formula & functional & remark & density [g/cm³] \\
\hline
a-Hf$_{0.62}$Si$_{0.38}$O$_{0.979}$N$_{0.68}$ & r²SCAN+rVV10 & a learned potential made the glass & 7.44 \\
amorphous Ge32Sb15Se28Te25 & r²SCAN+rVV10 & a learned potential made the glass & 5.30 \\